DFT results

Ga₂InAs₂Sb (I4̄m2) | PBEsol | theoretical band gap: 0.0 eV